First-principles data

Formula	Case	Method	Remark	Result
a regular Hf-O bond near the interface of amorphous HfO2 on amorphous InGa3Zn2O8	3.0 Å into the amorphous HfO2 from interface 1, total charge 0, reaction: among the atoms of Hf-O + HF, a step that breaks O-Hf, O-H, O-Hf, O-Hf, Hf-O, Hf-O and Hf-F and forms Zn-O, O-Hf, O-Hf, O-Hf, O-Hf, O-Hf, O-H, Hf-F, Hf-O, Hf-F and Hf-O	HISS + transition-state theory with a kT/h prefactor	one path at one site in one model; a more direct path may be much lower; may include a change elsewhere in the stack; more than one step, with one saddle converged; not checked against measurements	log10 of the ZPE-corrected forward rate constant in s⁻¹ at 125 °C 1.5; log10 of the ZPE-corrected forward rate constant in s⁻¹ at 400 °C 6.4; log10 of the ZPE-corrected reverse rate constant in s⁻¹ at 125 °C 1.9; log10 of the ZPE-corrected reverse rate constant in s⁻¹ at 400 °C 6.6
wz-GaN with a cation-site In concentration of 33.3%	(0001)-oriented film at +2% epitaxial strain, biaxial, one Ga32In16N48 special quasirandom structure, uniform switching through the hexagonal layered (h-BN-type) phase	DFT (LDA)	the same calculation in r2SCAN+rVV10 missed its lab check; real films switch at far lower fields	intrinsic coercive field from max. dE/dP along the path, forward switching 34.0 MV/cm; intrinsic coercive field from the maximum slope of the switching path, backward 34.4 MV/cm
ZrO2:Ti (6.25 cat%) in the monoclinic P21/c phase	epitaxial constraint: polar phase (001), biaxial strain -1%, orientation of lowest energy for this phase, 1 SQS, Zr30Ti2O64	r2SCAN+rVV10	-	average Born effective charge of Ti 5.21 e; average Born effective charge of Zr 5.33 e; average Born effective charge of O -2.66 e
substitutional Ni at a top-layer Si site of the Si-terminated CoSi2(111) surface	Ni does not stay on-site when relaxed	rev-vdW-DF2	-	z(Ni) − z(top atoms of clean surface) -2.14 Å; off-site relaxation distance of nickel 2.14 Å; nearest Ni–Si separation 2.42 Å; nearest Ni–Co separation 2.55 Å; Bader charge on Ni -0.17 e; max. host atom displacement 0.28 Å